Simulation summary

Zr₃S₂Se₄ [P3̄m1] by DFT (LDA) (remark: doubtful: the gap is so narrow that the bands may be inverted) → hole mass (harmonic mean over directions) 0.246 m_e
MgSO4 [Cmcm] by SCAN → hole mass (harmonic mean over directions) 2.119 m_e
ordered Ga₀.₅Al₀.₅N [P3m1], +2% biaxial strain in (0001), no Poisson relaxation by DFT-PBE → hole mass (harmonic mean over directions) 0.699 m_e, energy relative to the unstrained cell 12.22 meV/atom, mean in-plane stress, positive in tension 8.537 GPa
AgCu₂I₃ [I4̄m2] by DFT-PBEsol → hole mass (harmonic mean over directions) 0.361 m_e
rock-salt silver chloride, +0.8% (111) biaxial strain by DFT-r2SCAN (remark: doubtful) → hole mass (harmonic mean over directions) 0.706 m_e
In₂Ga₅P₇ [R3m] by DFT-PBE → hole mass (harmonic mean over directions) 0.213 m_e
tin monoxide (SnO), 2D sheet by LDA (VWN) (remark: doubtful) → hole mass (harmonic mean over directions) 5.135 m_e
BaSrHf2O6 [P4/mmm], +1.6% biaxial strain in the (110) plane, other dimensions held by DFT-PBE (remark: doubtful) → hole mass (harmonic mean over directions) 1.192 m_e
LaLuAl₂O₆ [I4̄2m] by DFT-PBEsol → hole mass (harmonic mean over directions) 1.081 m_e
double perovskite Cs2AgInF6 [Fm-3m], -3% uniaxial strain along [001] by DFT-r2SCAN → hole mass (harmonic mean over directions) 2.060 m_e, energy relative to the unstrained cell 3.063 meV/atom, uniaxial stress, positive in tension -1.734 GPa
Ga₂AlN₃ [P3m1], +2% (0001) biaxial strain by DFT-PBEsol → hole mass (harmonic mean over directions) 0.480 m_e, energy relative to the unstrained cell 11.94 meV/atom, mean in-plane stress, positive in tension 8.509 GPa
YScTa₂O₈ [P2] by DFT-PBE (remark: doubtful) → hole mass (harmonic mean over directions) 2.748 m_e
copper(II) fluoride (CuF₂), 2D sheet, ε_biax = +1.2% in plane by DFT-PBE → hole mass (harmonic mean over directions) 1.776 m_e, largest spin moment on one atom 0.708 μB, energy relative to the unstrained cell 0.306 meV/atom, mean in-plane stress, positive in tension 0.461 N/m
Pb2TiSnO6 [Pmm2], at 4 GPa by DFT-PBEsol → hole mass (harmonic mean over directions) 0.534 m_e
cubic cesium tin bromide [Pm3̄m] by optB86b-vdW → hole mass (harmonic mean over directions) 0.058 m_e
gallium tantalate (GaTaO₄) [C2] by TPSS (remark: doubtful) → hole mass (harmonic mean over directions) 5.104 m_e